Relaxed structures from a DFT study of W on Ga's site near the interface of amorphous HfO2 on amorphous InGa3Zn2O8

They can include metastable forms and reference structures, such as a clean host or a free molecule. Learned potentials proposed many of the starting structures, and made any amorphous part.

A periodic cell (Ga59Hf80In20O320WZn40, charge -1), relaxed in HSE06:
520
Lattice="11 11 0 -11 11 0 0 0 25.96" pbc="T T T"
O -4.741 8.377 0.03
Ga 0.908 4.885 0.175
Ga 0.885 15.825 0.191
O 0.617 1.357 0.393
O 0.683 12.316 0.395
O 3.352 7.969 0.538
Ga -9.203 9.336 0.547
O 4.639 5.612 0.608
O -6.76 10.954 0.648
O 4.638 11.017 0.676
O 4.504 16.736 0.723
W 2.031 9.175 0.811
O 0.601 18.963 0.753
O -0.567 5.969 0.936
O -7.564 8.441 0.904
O -0.727 16.808 0.94
O 0.241 8.374 1.045
Zn -6.216 12.835 0.99
Zn 4.83 12.956 1.03
In -1.243 2.49 1.127
In -1.266 13.409 1.085
O -3.285 9.921 1.33
O 7.718 9.974 1.264
O 1.897 5.539 1.666
O -3.816 5.859 1.741
Zn -3.686 11.819 1.714
Zn 7.289 11.858 1.701
O 1.828 16.482 1.681
O -3.801 16.845 1.699
Zn -3.981 7.963 1.837
Zn 7.078 7.976 1.765
In 9.762 9.846 1.86
O -10.012 10.335 1.916
In -1.269 9.77 1.964
Ga -6.535 9.756 2.094
O 1.106 10.432 2.064
Ga -9.609 12.28 2.138
O -4.737 13.543 2.126
Zn -5.199 15.472 2.085
Zn 5.705 15.617 2.126
Ga 4.431 9.941 2.218
Ga 1.432 12.337 2.158
O -7.846 12.994 2.164
O 3.201 13.027 2.208
O 6.268 13.695 2.164
In 3.653 6.629 2.326
Ga 0.598 6.794 2.306
Ga 0.493 17.754 2.252
O -1.955 18.808 2.318
O 0.613 3.049 2.39
O 0.599 14.024 2.404
O -2.085 7.732 2.463
O -1.644 11.86 2.478
O 9.32 11.906 2.491
O -2.111 14.696 2.536
Ga -2.107 16.58 2.539
In 3.437 17.765 2.461
O -2.015 3.828 2.589
Ga -2.113 5.716 2.641
Zn 2.64 3.792 2.728
O 1.966 8.062 2.744
Zn 2.635 14.852 2.728
O 5.164 8.147 2.783
O -5.819 8.062 2.874
O -5.263 11.017 2.972
O 5.822 11.148 3.033
O 1.681 18.841 3.141
O 4.288 4.858 3.343
O 4.218 15.932 3.393
O -7.707 10.15 3.458
O -0.42 16.775 3.54
O -0.324 5.87 3.58
Zn 7.614 13.924 3.632
Ga -9.537 9.645 3.734
Zn -6.984 11.979 3.713
Zn -3.402 13.797 3.666
Ga 1.681 9.814 3.817
O 3.491 10.293 3.786
Zn 4.192 12.178 3.799
Ga 0.157 4.092 3.883
Ga 0.159 15.064 3.901
O -0.721 20.66 3.986
O -0.857 9.679 4.061
O -9.841 11.752 4.054
O 1.19 11.78 4.151
O -2.825 17.062 4.276
O -2.735 6.026 4.424
O 1.911 4.284 4.539
Ga -4.298 10.655 4.475
Ga 6.766 10.673 4.509
In 10.085 11.813 4.528
In -1.972 18.966 4.482
In -2.044 8.002 4.61
O 7.057 8.888 4.629
In -0.923 11.793 4.553
O 1.883 15.282 4.581
Ga -5.634 7.87 4.74
Ga 5.384 7.923 4.665
O -3.991 8.888 4.721
O 3.399 6.897 4.795
O -3.015 11.988 4.93
O 3.448 17.909 4.9
O -0.752 2.992 5.04
O 8.038 11.976 4.985
O -0.774 13.969 5.043
O -4.426 14.588 5.048
Ga 3.476 5.064 5.141
O 6.633 14.574 5.113
Ga 3.449 16.056 5.193
O -7.334 12.971 5.259
O 3.696 13.133 5.317
O 1.499 9.112 5.504
Ga -3.822 16.214 5.52
Ga -3.787 5.194 5.622
O 5.842 6.457 5.648
O 1.577 20.297 5.588
O -5.111 6.439 5.73
O -5.162 11.245 5.985
O 5.858 11.259 5.994
In -9.108 12.266 6.026
Ga 2.744 7.97 6.13
In 1.93 12.382 6.052
Zn -5.942 13.911 6.15
Zn 5.107 13.986 6.244
Ga 2.723 19.03 6.151
O 4.536 8.68 6.316
O -6.467 8.69 6.369
O -1.31 18.927 6.446
O -1.316 7.937 6.536
O -0.192 0.352 6.571
O -0.183 11.355 6.597
Zn -0.01 9.348 6.707
Zn -0.021 20.34 6.692
Ga -0.563 3.416 6.817
O 4.078 4.549 6.823
Ga -3.582 12.106 6.77
Ga 7.451 12.123 6.794
Ga -0.593 14.432 6.812
O 4.074 15.587 6.881
Ga -6.283 10.379 7.128
Ga 4.712 10.371 7.091
O -3.111 16.217 7.249
O 1.057 2.683 7.315
O -3.089 5.2 7.348
O -0.486 5.165 7.303
O 2.981 10.983 7.329
O 1.036 13.733 7.338
O -0.505 16.182 7.282
Zn -5.37 7.228 7.436
Zn 5.654 7.221 7.379
O -7.993 11.017 7.392
O -1.908 2.34 7.604
O -4.7 13.34 7.566
O -1.932 13.345 7.581
O 6.329 13.338 7.613
Ga -1.906 17.629 7.608
Ga -1.891 6.615 7.667
O 2.04 7.415 7.72
O 2.019 18.433 7.733
O -2.711 10.777 7.793
O 8.299 10.777 7.814
O 7.377 7.662 8.228
Ga -1.108 11.67 8.215
Ga 9.915 11.652 8.226
Zn 0.917 5.887 8.29
O -3.629 7.652 8.263
Zn 0.899 16.899 8.282
O -5.237 10.408 8.622
O 5.747 10.403 8.597
In -3.31 3.611 8.729
O 0.404 9.8 8.675
In -3.334 14.633 8.665
O 0.379 20.833 8.674
Ga 4.204 4.675 8.765
Ga 4.195 15.68 8.819
O -6.469 6.665 8.929
O 4.543 6.664 8.873
Ga -3.565 9.425 8.863
Ga 7.424 9.429 8.857
Ga -8.82 10.353 8.904
Ga 2.186 10.354 8.883
Zn 1.765 2.663 9.03
Zn 1.753 13.68 9.048
O -0.805 6.894 9.25
Zn -5.54 12.546 9.182
Zn 5.477 12.512 9.192
O -7.237 13.884 9.158
O 3.757 13.875 9.163
O -0.821 17.913 9.212
Ga 2.85 7.398 9.452
Ga 2.834 18.402 9.462
O 2.37 5.47 9.609
O -7.561 9.193 9.589
O 3.443 9.192 9.572
O -5 15.639 9.588
O 6 15.634 9.629
O 2.348 16.468 9.613
Ga -0.278 8.69 10.022
O -9.052 11.789 9.986
O 1.95 11.789 9.969
Ga -0.297 19.696 10.011
O -2.056 9.334 10.134
O 8.93 9.336 10.137
O -1.101 12.013 10.052
O 9.899 12.013 10.065
O -3.829 13.067 10.083
O 7.171 13.051 10.123
In -4.678 6.655 10.204
In 6.315 6.658 10.175
O -2.137 15.168 10.442
O -2.135 4.161 10.499
O -4.582 8.849 10.499
O 6.41 8.849 10.487
O 1.344 7.837 10.618
O 1.322 18.846 10.61
Ga -1.451 5.877 10.713
Ga -6.145 9.9 10.671
Ga 4.841 9.885 10.678
Ga -1.455 16.878 10.675
O 1.11 3.159 10.773
O -6.161 11.719 10.793
O 4.836 11.703 10.797
O 1.109 14.152 10.793
Ga 8.302 11.931 11.033
Ga -2.709 11.951 11.011
Zn 0.483 11.461 11.145
O -2.858 6.87 11.201
Zn -10.519 11.458 11.152
In -7.681 13.005 11.203
In 3.325 13.004 11.196
O -2.867 17.865 11.174
Ga 1.839 4.817 11.4
Ga 1.834 15.819 11.411
Zn -3.77 14.493 11.541
Zn 7.225 14.472 11.587
O 3.521 4.022 11.714
O -0.019 5.34 11.712
Ga -3.051 8.823 11.681
Ga 7.939 8.809 11.68
O 3.527 15.029 11.701
O -0.034 16.343 11.699
O -5.903 6.677 11.895
O 5.081 6.684 11.86
O 0.096 9.614 11.861
O 0.085 20.618 11.866
In -0.727 3.148 12.031
In -0.733 14.149 12.022
O -3.306 10.704 12.217
O 7.692 10.685 12.232
O -6.497 9.377 12.383
O 4.49 9.368 12.389
Ga 4.728 5.067 12.513
Ga 1.142 8.049 12.5
O -2.644 13.116 12.503
O 8.353 13.095 12.53
Ga 4.73 16.058 12.531
Ga 1.129 19.06 12.494
O -0.006 1.307 12.847
O 2.11 6.335 12.837
O 2.102 17.347 12.825
O -8.175 11.971 12.934
O 2.838 11.977 12.935
O 0.014 12.312 12.851
O -4.774 15.127 12.972
O 6.211 15.102 13.009
Zn -5.308 8.078 13.182
Zn 5.679 8.065 13.181
O 1.282 3.739 13.357
O -0.4 7.42 13.423
O 7.581 8.249 13.369
O -3.407 8.278 13.374
O 1.304 14.764 13.357
O -0.408 18.431 13.423
Zn -0.614 10.423 13.468
Zn 10.379 10.422 13.476
Zn -7.554 10.237 13.619
Zn 3.441 10.236 13.631
O -1.29 4.204 13.816
O -1.275 15.2 13.808
Hf 0.255 5.529 13.874
Hf 0.25 16.542 13.867
Hf 1.576 1.966 14.099
O 2.114 8.623 14.071
Hf -3.571 11.808 14.083
Hf 7.429 11.808 14.093
Hf 1.602 12.994 14.092
O 2.107 19.632 14.063
O 4.301 5.251 14.365
O 4.287 16.245 14.379
Zn -2.07 7.497 14.51
Zn -2.078 18.491 14.516
Hf 3.183 6.927 14.705
O -2.081 10.678 14.737
O 8.923 10.68 14.749
O -5.251 13.028 14.7
O 5.752 13.016 14.734
Hf 3.181 17.933 14.693
O -6.077 7.943 14.966
O 4.926 7.94 14.973
Hf -5.268 15.019 15.026
O 0.488 10.71 15.084
O -10.487 10.763 15.078
Hf 5.704 15.005 15.06
O -4.878 10.619 15.27
O 6.124 10.609 15.281
O -2.486 13.131 15.338
O 8.5 13.134 15.347
O 1.668 5.684 15.37
O 1.664 16.697 15.36
O -7.703 10.597 15.523
O 3.286 10.598 15.535
O -7.945 13.467 15.497
O 3.088 13.474 15.502
O -3.697 5.04 15.612
O -0.92 5.945 15.624
O -3.679 16.059 15.591
O -0.917 16.949 15.621
O 0.446 2.16 15.781
Hf -1.879 4.096 15.801
O 0.488 13.103 15.786
Hf -1.869 15.096 15.79
O -3.039 7.888 16.14
Hf -9.414 9.45 16.146
Hf -1.041 11.821 16.111
Hf 9.954 11.842 16.114
Hf -6.395 11.996 16.091
Hf 4.621 11.967 16.122
O -3.027 18.904 16.149
Hf 1.583 9.444 16.161
Hf 6.177 8.849 16.419
Hf -4.832 8.851 16.411
O 2.724 7.672 16.607
O 2.724 18.673 16.595
O 0.005 8.094 16.723
O 0.01 19.103 16.72
O -5.584 14.923 17.014
O -0.032 15.076 17.021
O -0.039 4.105 17.054
Hf 0.677 6.187 17.073
O 5.413 14.934 17.06
Hf 0.688 17.19 17.068
Hf 1.841 2.978 17.152
Hf 1.857 13.962 17.154
O -5.506 7.165 17.549
O 5.501 7.167 17.547
O -0.909 10.362 17.518
O 10.092 10.381 17.518
O -5.065 12.188 17.601
O 5.965 12.183 17.628
O -2.55 4.269 17.724
Hf -1.866 8.476 17.727
O -2.546 15.236 17.701
Hf -1.853 19.484 17.742
Hf -4.153 5.597 17.813
Hf -4.138 16.595 17.788
O -1.461 1.836 17.891
O -6.058 9.68 17.925
O -3.52 9.673 17.889
O 4.947 9.691 17.914
O 7.487 9.667 17.922
O -8.845 10.088 17.89
O 2.132 10.096 17.914
O -1.459 12.79 17.904
O 3.51 12.841 17.891
O -7.507 12.862 17.881
O 2.183 4.82 18.011
O 2.184 15.801 18.002
Hf -7.306 8.049 18.429
Hf 3.714 8.059 18.426
O 1.051 1.771 18.572
O 1.069 12.789 18.598
O -2.733 17.81 18.65
O -2.75 6.833 18.671
Hf -5.723 13.83 18.787
Hf 5.294 13.81 18.81
Hf -0.934 3.65 18.901
O -0.231 5.759 18.918
Hf -0.921 14.597 18.876
O -0.219 16.707 18.894
O 1.683 7.503 18.987
O 1.671 18.471 18.971
Hf -4.628 10.909 19.178
Hf 6.428 10.914 19.224
Hf -0.956 11.368 19.278
Hf 10.091 11.429 19.255
Hf -8.342 11.489 19.309
Hf 2.671 11.491 19.326
O 6.102 15.727 19.444
O -4.937 15.752 19.392
O -0.847 8.428 19.532
O -0.845 19.386 19.537
O 3.858 6.45 19.682
O 3.847 17.418 19.667
O -4.094 13.075 19.775
O 6.932 13.069 19.807
Hf 1.79 5.608 19.912
Hf 1.794 16.585 19.908
O -6.387 11.92 19.98
O 4.639 11.917 19.992
O -7.762 9.38 20.088
O 3.281 9.412 20.081
O -2.69 10.778 20.099
O 8.391 10.781 20.124
O -10.216 10.758 20.162
O 0.763 10.771 20.214
O -2.135 15.473 20.219
O 0.734 3.898 20.328
O -2.128 4.532 20.272
O 0.73 14.864 20.345
Hf -1.537 6.518 20.439
O -6.82 14.433 20.407
O 4.191 14.422 20.428
Hf -1.507 17.445 20.403
O -1.128 2.083 20.47
Hf 0.997 8.747 20.478
O -1.143 13.038 20.479
Hf 0.979 19.739 20.494
O -4.925 9.719 20.9
O 6.181 9.713 20.937
O -8.646 12.598 21.133
Hf 4.753 5.298 21.171
O 2.375 12.575 21.166
Hf 4.744 16.305 21.182
O 0.434 17.753 21.245
O 0.429 6.812 21.273
O -3.006 7.658 21.286
Hf -3.359 14.206 21.262
Hf 7.617 14.264 21.273
O -2.903 18.642 21.282
Hf 0.562 2.3 21.545
Hf 0.566 13.258 21.532
O 2.662 5.577 21.729
O 2.666 16.552 21.735
Hf 4.401 9.048 21.846
Hf -3.021 9.604 21.773
Hf 8.169 9.58 21.794
Hf -6.671 9.016 21.873
O -0.868 9.425 21.905
O -4.332 15.87 21.913
O -0.68 20.444 21.918
O -4.36 4.899 21.99
O -5.729 7.159 22.023
Hf -6.78 12.986 21.964
Hf 4.236 12.999 21.986
O 5.303 7.163 22.065
O 2.317 8.444 22.127
O 2.276 19.402 22.146
O -1.817 16.641 22.413
O -1.852 5.753 22.463
O -6.808 10.943 22.515
O 4.299 10.966 22.515
O -4.757 13.098 22.47
O 6.25 13.162 22.502
O -2.282 2.852 22.935
Hf -3.765 6.662 22.946
O -2.292 13.796 22.935
O -6.733 14.925 22.856
O 4.243 14.944 22.905
Hf -3.674 17.594 22.892
O 0.473 3.483 23.142
Hf 1.682 6.779 23.056
O 0.476 14.4 23.147
Hf 1.634 17.715 23.061
O 0.426 0.938 23.238
O 0.472 11.835 23.307
O -2.484 10.819 23.411
O 7.296 8.618 23.485
O -3.842 8.678 23.482
O 8.734 10.697 23.485
Hf -0.536 10.157 23.657
Hf -0.274 21.112 23.738
Hf -1.318 4.428 23.866
Hf -1.345 15.351 23.9
O 0.323 19.143 23.936
O 0.434 8.327 24.025
O -6.758 8.913 24.022
O 4.327 8.962 23.998
O -7.854 12.717 24.032
O 3.209 12.645 24.066
O 3.202 6.269 24.284
Hf -3.864 13.108 24.371
Hf 7.169 13.251 24.396
O -5.088 16.816 24.372
O 3.124 17.331 24.379
O 0.355 5.849 24.477
O -5.179 5.967 24.482
Hf -7.102 10.856 24.55
O 0.339 16.74 24.505
Hf 4.191 10.912 24.571
O 6.214 11.296 24.582
Hf 1.25 2.19 24.675
O -2.452 6.601 24.735
O -4.976 11.277 24.681
Hf 1.307 13.163 24.686
O -2.444 17.398 24.677
Hf 4.166 4.372 24.766
Hf 4.17 15.475 24.787
O -9.13 10.269 24.936
O -2.958 4.001 25.02
Hf 4.801 7.341 25.108
Hf 7.572 9.89 25.122
O -2.931 14.811 25.102
Hf -3.556 9.917 25.161
O -1.522 9.365 25.35
Hf -6.386 7.444 25.36
Hf -0.766 7.414 25.379
O 2.27 10.306 25.426
O -5.551 13.912 25.366
O 5.455 13.988 25.378
Hf -0.789 18.315 25.387
O -0.321 3.561 25.548
O 2.331 3.823 25.467
O -0.299 14.462 25.542
O 2.361 14.805 25.472
O -1.362 20.361 25.494
Zn -3.753 5.54 25.836
Zn -3.756 16.386 25.814
O 6.36 8.305 25.904
O -2.777 12.183 25.858
O 8.24 12.381 25.907
